Computed values

non-crystalline In-Zn oxide of metal composition In:Zn = 2:1, O atom (bonded to 3 In and 1 Zn; 2.87 Å from the defect) (the higher in coupling of 2 such) at interstitial H (charge -1; as H on metal; nearest metals In at 1.8 Å, In at 2.0 Å, Zn at 2.9 Å, Zn at 3.1 Å and In at 3.4 Å)
functional: LAK on r2SCAN geometries
remark: such values missed their lab check; a learned potential made the glass; usually not the lowest form at this charge
quadrupole coupling C_Q of ¹⁷O: 2.42 MHz

amorphous In-Ga-Zn-O (In:Ga:Zn = 2:3:1), O atom (bonded to 1 In, 2 Ga and 1 Zn; 2.80 Å from the defect) at an O vacancy holding one H (charge +1; as H on metal; the missing O was bonded to 2 In and 1 Ga; nearest metals Ga at 1.9 Å, In at 1.9 Å, In at 2.5 Å, Ga at 2.9 Å and Zn at 3.0 Å)
functional: r2SCAN
remark: such values missed their lab check; a learned potential made the glass
quadrupole coupling C_Q of ¹⁷O: 3.14 MHz
field-gradient asymmetry η: 0.39

amorphous In-Ga oxide (In:Ga = 1:5), O atom (bonded to 2 In and 2 Ga; 2.98 Å from the defect) at an O vacancy holding two H (charge +2; as one H on metal and a hydroxyl; the missing O was bonded to 1 In and 2 Ga; nearest metals Ga at 1.8 Å, Ga at 1.9 Å, In at 2.3 Å, Ga at 3.1 Å and Ga at 3.3 Å)
functional: HSE06 on r2SCAN geometries
remark: such values missed their lab check; a learned potential made the glass; the sign means little, as η is near 1
quadrupole coupling C_Q of ¹⁷O: 1.84 MHz

amorphous In-Ga oxide (In:Ga = 2:1), O atom (bonded to 3 In and 1 Ga at 2.03 to 2.21 Å), defect-free, quenched sample 5
functional: HSE06 on r2SCAN geometries
remark: such values missed their lab check; a learned potential made the glass
quadrupole coupling C_Q of ¹⁷O: -1.71 MHz

non-crystalline Ga-Zn oxide of metal composition Ga:Zn = 5:1, O atom (bonded to 4 Ga; 3.78 Å from the defect) at an O vacancy holding two H (charge +2; as one H on metal and a hydroxyl; the missing O was bonded to 3 Ga; nearest metals Ga at 1.8 Å, Ga at 2.0 Å, Ga at 2.2 Å, Ga at 3.1 Å and Zn at 3.6 Å)
functional: r2SCAN
remark: such values missed their lab check; a learned potential made the glass
quadrupole coupling C_Q of ¹⁷O: 1.80 MHz
field-gradient asymmetry η: 0.82

non-crystalline In-Ga oxide of metal composition In:Ga = 1:1, O atom (bonded to 1 In and 2 Ga at 1.83 to 2.11 Å), defect-free, melt-quenched sample 5
functional: HSE06 on r2SCAN geometries
remark: such values missed their lab check; a learned potential made the glass
quadrupole coupling C_Q of ¹⁷O: 5.20 MHz

non-crystalline In2O3, O atom (bonded to 3 In; 3.62 Å from the defect) at an O vacancy with one H 3.8 Å away (charge -1; as H on metal; the missing O was bonded to 3 In; the metals nearest to the vacant site are In at 1.8 Å, In at 1.9 Å, In at 2.2 Å, In at 3.5 Å and In at 3.5 Å)
functional: LAK on r2SCAN geometries
remark: such values missed their lab check; a learned potential made the glass; it may ionize in a larger cell; metals trap two of the electrons, and in HSE06 such forms are almost never as stable as charge +1; the sign means little, as η is near 1
quadrupole coupling C_Q of ¹⁷O: 3.82 MHz

amorphous In-Ga-Zn-O (In:Ga:Zn = 1:2:1), O atom (bonded to 2 Ga and 1 Zn; 3.51 Å from the defect) at interstitial H (charge +1; as a hydroxyl; nearest metals Ga at 2.4 Å, Zn at 2.6 Å, Ga at 2.7 Å, Ga at 3.3 Å and In at 3.4 Å)
functional: LAK on r2SCAN geometries
remark: such values missed their lab check; a learned potential made the glass
quadrupole coupling C_Q of ¹⁷O: 4.30 MHz

amorphous In-Ga-Zn oxide (In:Ga:Zn = 10:1:1), O atom (bonded to 3 In at 2.06 to 2.10 Å), defect-free, quenched sample 7
functional: HSE06 on r2SCAN geometries
remark: such values missed their lab check; a learned potential made the glass
quadrupole coupling C_Q of ¹⁷O: 4.94 MHz

amorphous In-Zn oxide (In:Zn = 1:3), O atom (bonded to 2 In and 2 Zn; 3.12 Å from the defect) at interstitial H (charge +1; as a hydroxyl; nearest metals Zn at 2.2 Å, Zn at 2.5 Å, In at 2.7 Å, In at 2.8 Å and Zn at 2.8 Å)
functional: r2SCAN
remark: such values missed their lab check; a learned potential made the glass
quadrupole coupling C_Q of ¹⁷O: 1.56 MHz
field-gradient asymmetry η: 0.63

amorphous In-Ga-Zn-O (In:Ga:Zn = 3:2:1), O atom (bonded to 2 In and 2 Ga at 1.88 to 2.39 Å), defect-free, melt-quenched sample 4
functional: HSE06 on r2SCAN geometries
remark: such values missed their lab check; a learned potential made the glass
quadrupole coupling C_Q of ¹⁷O: -2.46 MHz

non-crystalline In-Zn oxide of metal composition In:Zn = 1:5, O atom (bonded to 1 In and 3 Zn at 1.97 to 2.18 Å) (the lower in coupling of 2 such), defect-free, melt-quenched sample 3
functional: HSE06 on r2SCAN geometries
remark: such values missed their lab check; a learned potential made the glass
quadrupole coupling C_Q of ¹⁷O: 1.66 MHz

non-crystalline Ga-Zn oxide of metal composition Ga:Zn = 1:5, O atom (bonded to 4 Zn; to 5 Zn without the defect; 2.56 Å from the defect) at an O vacancy (charge 0; the missing O was bonded to 1 Ga and 2 Zn; nearest metals Zn at 1.6 Å, Zn at 1.6 Å, Ga at 2.4 Å, Zn at 2.7 Å and Zn at 2.8 Å)
functional: HSE06 on r2SCAN geometries
remark: such values missed their lab check; a learned potential made the glass
quadrupole coupling C_Q of ¹⁷O: -1.98 MHz

non-crystalline Ga-Zn oxide of metal composition Ga:Zn = 2:1, O atom (bonded to 3 Ga at 1.84 to 1.93 Å), defect-free, melt-quenched sample 6
functional: r2SCAN
remark: such values missed their lab check; a learned potential made the glass
quadrupole coupling C_Q of ¹⁷O: 5.56 MHz
field-gradient asymmetry η: 0.39

amorphous Ga2O3, O atom (bonded to 3 Ga at 1.86 to 1.94 Å), defect-free, quenched sample 5
functional: HSE06 on r2SCAN geometries
remark: such values missed their lab check; a learned potential made the glass
quadrupole coupling C_Q of ¹⁷O: 5.61 MHz

amorphous In-Ga-Zn-O (In:Ga:Zn = 1:4:1), O atom (bonded to 3 Ga at 1.87 to 1.92 Å), defect-free, melt-quenched sample 7
functional: HSE06 on r2SCAN geometries
remark: such values missed their lab check; a learned potential made the glass
quadrupole coupling C_Q of ¹⁷O: 5.91 MHz

amorphous InGaZnO4 (cooled at 3 K/ps), O atom (bonded to 1 In and 2 Ga at 1.87 to 2.21 Å), defect-free, quenched sample 6
functional: r2SCAN
remark: such values missed their lab check; a learned potential made the glass
quadrupole coupling C_Q of ¹⁷O: 2.87 MHz
field-gradient asymmetry η: 0.38

amorphous In-Ga-Zn-O (In:Ga:Zn = 4:1:1), O atom (bonded to 3 In and 1 Zn; 2.73 Å from the defect) at an O vacancy holding one H (charge +1; as H on metal; the missing O was bonded to 3 In and 1 Zn; nearest metals In at 2.2 Å, In at 2.3 Å, Zn at 2.5 Å, In at 2.6 Å and Ga at 3.3 Å)
functional: r2SCAN
remark: such values missed their lab check; a learned potential made the glass
quadrupole coupling C_Q of ¹⁷O: 2.34 MHz
field-gradient asymmetry η: 0.63

amorphous In-Zn oxide (In:Zn = 1:2), O atom (bonded to 1 In and 2 Zn; 3.68 Å from the defect) at an O vacancy holding one H (charge -1; as H on metal; the missing O was bonded to 2 In and 2 Zn; nearest metals Zn at 1.9 Å, In at 2.1 Å, In at 2.3 Å, Zn at 2.7 Å and Zn at 3.2 Å)
functional: HSE06 on r2SCAN geometries
remark: such values missed their lab check; a learned potential made the glass; it may ionize in a larger cell; metals trap two of the electrons, and in HSE06 such forms are almost never as stable as charge +1
quadrupole coupling C_Q of ¹⁷O: 5.09 MHz

non-crystalline In-Ga oxide of metal composition In:Ga = 1:2, O atom (bonded to 1 In and 2 Ga at 1.85 to 2.21 Å), defect-free, melt-quenched sample 6
functional: HSE06 on r2SCAN geometries
remark: such values missed their lab check; a learned potential made the glass
quadrupole coupling C_Q of ¹⁷O: 5.38 MHz

non-crystalline Ga-Zn oxide of metal composition Ga:Zn = 1:1, O atom (bonded to 1 Ga and 2 Zn; 2.61 Å from the defect) at interstitial H (charge +1; as a hydroxyl; nearest metals Ga at 2.4 Å, Ga at 2.5 Å, Ga at 2.6 Å, Zn at 2.9 Å and Zn at 3.1 Å)
functional: HSE06 on r2SCAN geometries
remark: such values missed their lab check; a learned potential made the glass; includes a lasting rearrangement of the glass; the sign means little, as η is near 1
quadrupole coupling C_Q of ¹⁷O: -4.73 MHz

amorphous In-Ga-Zn-O (In:Ga:Zn = 2:1:3), O atom (bonded to 2 In and 2 Ga at 1.85 to 2.50 Å), defect-free, melt-quenched sample 6
functional: r2SCAN
remark: such values missed their lab check; a learned potential made the glass; the sign means little, as η is near 1
quadrupole coupling C_Q of ¹⁷O: -3.51 MHz
field-gradient asymmetry η: 0.93

amorphous In-Ga-Zn-O (In:Ga:Zn = 3:1:1), O atom (bonded to 2 In and 1 Ga at 1.83 to 2.35 Å), defect-free, melt-quenched sample 7
functional: HSE06 on r2SCAN geometries
remark: such values missed their lab check; a learned potential made the glass
quadrupole coupling C_Q of ¹⁷O: 5.93 MHz

non-crystalline In-Zn oxide of metal composition In:Zn = 5:1, O atom (bonded to 2 In and 1 Zn at 1.93 to 2.13 Å), defect-free, melt-quenched sample 5
functional: r2SCAN
remark: such values missed their lab check; a learned potential made the glass
quadrupole coupling C_Q of ¹⁷O: 5.16 MHz
field-gradient asymmetry η: 0.38